CoCu₃Be₄ (P4/mmm, No. 123) by r2SCAN meta-GGA → reflectivity for light of wavelength 450 nm 61 %, reflectivity for light of wavelength 550 nm 71 %, reflectivity for light of wavelength 633 nm 74 %, reflectivity for light of wavelength 650 nm 75 %
RbKTeF6 (P3) by r2SCAN meta-GGA → Vzz(Rb) 5.53 ×10²¹ V/m², asymmetry parameter of the electric field gradient at Rb 0.00, Rb quadrupolar coupling constant CQ (absolute value) 17.8 MHz, highest ν_NQR(Rb) 8.92 MHz, Vzz(K) -2.38 ×10²¹ V/m², asymmetry parameter of the electric field gradient at K 0.00
Ra₃PoSe₂ (P-3m1, No. 164) by r²SCAN+rVV10 → volume per atom 42.5 Å³ per atom
Ba₂Ag₄Zn₃Ga (P-4m2, No. 115) by r2SCAN meta-GGA → Ga quadrupolar coupling constant CQ (absolute value) 6.20 MHz, highest ν_NQR(Ga) 3.10 MHz